Calculated properties

crystal & space group & system & theory & remark & result \\
\hline
Sn7ZnO8 & Cm & 2D form, 2 monolayers & PBE+D3(BJ) & - & cleavage energy 0.5 J/m2 \\
SiGeO4 & Cmmm & - & SevenNet-0 (machine-learned potential) & - & formation energy -2.1 eV/atom \\
B1 ZrN & - & (110)-oriented surface, film 8.1 angstroms in thickness & DFT-PBEsol & doubtful: it includes the strain energy of another functional's geometry & surface energy 2.9 J/m2 \\
SrGa2Al2 & C2/m & (010)-oriented surface, film 8.8 angstroms in thickness & DFT-PBEsol & doubtful & density of states within about 0.2 eV of the Fermi level 0.440 states/eV per atom \\